Calculated properties

crystal, symmetry, system, theory, E_surf [J/m^2]
Ir6ZnGa4Al, P4mm, (001) surface, r²SCAN, 1.66
Mn2Ti2F15(10-1) surface, "P21, no. 4", -, r2SCAN+U+rVV10, 0.22
KYS2(0001) surface, "R-3m, no. 166", -, r2SCAN+rVV10, 0.69
Nb4Tl2C3, P-3m1, (0001) surface, r2SCAN+rVV10, 0.83